Computed values

Calculations on Sc3AlN4 (P2/m, No. 10) with rev-vdW-DF2 (remark: doubtful: it includes the strain energy of another functional's geometry) yield an energy relative to the ordered P21/m structure of 21.13 meV/atom.
With HSE06+D3(BJ), we obtain for SbSeCl (C2, No. 5) (remark: doubtful: it includes the strain energy of another functional's geometry) an energy relative to the ordered P21/m structure of 85.64 meV/atom.
Calculations on Mo2SSe3 (Pmm2, No. 25) with r²SCAN+D3(BJ) yield an energy relative to the ordered P21/m structure of 0.650 meV/atom.
Calculations on TeAsI (Cm) (Pm order with 50% unlike pairs) with MACE-MPA-0+D3(BJ) (machine-learned potential) yield an energy relative to the ordered P21/m structure of -3.606 meV/atom.
Calculations on CdSnSTe (Pm) with HSE (remark: doubtful: it includes the strain energy of another functional's geometry) yield an energy relative to the ordered P21/m structure of -35.19 meV/atom.
Calculations on ZrSeTe (P3m1, No. 156) with TM (remark: doubtful: it includes the strain energy of another functional's geometry) yield an energy relative to the ordered P21/m structure of -9.741 meV/atom.
Calculations on SnPTe3 (Pm, No. 6) (Pm atomic arrangement with 67% mixed pairs) with WC (remark: doubtful: it includes the strain energy of another functional's geometry) yield an energy relative to the ordered P21/m structure of 22.84 meV/atom.
Calculations on AgAuS (Ima2, No. 46) (P1 atomic arrangement with 50% mixed pairs) with HSE06+D3 (remark: doubtful: the cells may differ in a second way, such as a distortion that only some of them made, so their differences needn't come from the stated change) yield an energy relative to the ordered P21/m structure of 26.19 meV/atom.
With r²SCAN, we obtain for AgNCO (Pm, No. 6) (Pm atomic arrangement with 100% mixed pairs) (remark: doubtful: it includes the strain energy of another functional's geometry) an energy relative to the ordered P21/m structure of 56.06 meV/atom.